r2SCAN with HSE06 band edges predicts that interstitial H in ZnRh2Se4 (Fd-3m) (remark: further charges may be stable) has a zero-phonon line (ZPL) for hole capture at q = -1 of 0.95 eV, a reorganization energy for hole capture by the q = -1 defect of 0.50 eV, a peak emission energy E_em for hole capture at charge -1 (if radiative) of 0.45 eV and an emission FWHM at 300 K for hole capture in charge state -1 of 0.38 eV.